Computed values

crystal, space group, system, method, integrated spin magnetization in the atom's Voronoi volume [electrons]
diamond cubic Si, Fd-3m, "Ga on Si's site next to a vacancy of Si, charge 0, spin 1/2, about Cs symmetry, nucleus: Si with 4 Si at 2.36 Å, 3.83 Å from the atom with the most spin", r2SCAN on HSE06 geometries, 0.033